Calculated properties

Task: estimate the DFT-LDA result for LuCrRh6 [P4/mmm, No. 123].
Answer: formation energy -0.32 eV per atom